DFT results

When rhombohedral BeCu₄S₄Te (space group R3m, rhombohedral) is calculated with r²SCAN, the N(E) within ~0.2 eV of EF is 0.559 states/eV per atom.
When trigonal GaB₂NAs₂ (space group P3m1, trigonal) (under 1.5 GPa pressure) is calculated with GGA-PBEsol, the calculated bandgap is 0.00 eV.
We ran GGA-PBEsol on Fe4Al3 (space group I4/mmm) and found that its N(E) within ~0.2 eV of EF is 0.681 states/eV per atom, its spin polarization near the Fermi level is -20.27 % and its largest local magnetic moment (spin contribution) is 2.108 Bohr magnetons.
We ran LDA on orthorhombic Al₅Sn (space group Cmmm, orthorhombic) and found that its atomic volume is 17.6 Å^3/atom.
We ran GGA-PBEsol on Ag2GeTeO6 (space group R3) and found that its lowest optical-branch frequency at the BZ center (negative for an imaginary mode) is 73.47 cm-1.
We ran N12 on cubic RuPtZnAl (space group F4̄3m, cubic) and found that its atomic volume is 13.5 Å^3/atom.
We ran optB86b-vdW on triclinic In₂Se₅S (space group P1, triclinic) and found that its CBM effective mass is 0.31 m_0.
We ran MACE-MPA-0 (machine-learned potential) on hexagonal VNbC₂ (space group P6̄m2, hexagonal) and found that its shear modulus (VRH average) is 54.16 GPa, its polycrystalline Young's modulus (Hill) is 149.5 GPa, its elastic stiffness constant C11 is 248.4 GPa, its elastic stiffness constant C12 is 221.0 GPa, its elastic stiffness constant C13 is 108.1 GPa and its elastic stiffness constant C33 is 518.4 GPa.
When tetragonal Hg₂Mg₂Se₃Te (space group P4̄m2, tetragonal) is calculated with MS1, the atomic volume is 29.2 Å^3/atom.
We ran mBEEF on MgCd2HgS4 (space group I-42m) (-0.5% biaxial strain in the (001) plane) and found that its energy relative to the unstrained structure is 0.295 meV/atom and its mean biaxial stress (tension positive) is -0.278 GPa.
When YCuMo2O8 (space group P-1) is calculated with GW (G₀W₀@HSE06), the calculated bandgap is 1.78 eV.
We ran GGA-PBEsol on tetragonal HfSc₃Ga₄Sb₄ (space group I4mm, tetragonal) and found that its E_f is -0.52 eV/atom.
When trigonal TaWS₂Se₂ (space group P3m1, trigonal) is calculated with HSE06+D3(BJ), the E_f is -0.94 eV/atom.
When AuSbO4 (space group C2/c) is calculated with r²SCAN (remark: doubtful), the CBM effective mass is 2.91 m_0.
We ran GGA-PBEsol on orthorhombic GaAlPSb (space group Pmm2, orthorhombic) ((010)-plane biaxial strain: +1%) and found that its atomic volume is 24.7 Å^3/atom.
When PtS (space group P42/mmc) (-0.5% uniaxial strain along [100]) is calculated with rev-vdW-DF2 (remark: doubtful: the gap is so narrow that the bands may be crossed or inverted), the calculated smallest direct gap is 0.125 eV. As measured, unstrained PtS (P42/mmc) has a band gap of 0.64 eV (thermal gap).